First-principles data

Q: What does rev-vdW-DF2 give for the decomposition of WOCl4* to WOCl3* + Cl* over silicon-terminated tetragonal WSi2(112) with preadsorbed iodine (5.6 atoms/nm²) (supercell area of 1.24 nm²) (remark: the layer has a lower arrangement that the search missed; the barrier may be too high, as the path starts above the reactants' lowest state; the saddle has no imaginary mode on a rigid slab; the surface itself rearranges; the layer rearranges into a higher form than its reference, and a lower one may exist; may include a further rebuilding of the surface)?
A: The W-Cl distance in the transition state (breaking bond) is 2.72 Å, the net Bader charge on the adsorbate in the transition state is -1.18 e and the zero-point correction to the forward barrier is 0.00 eV.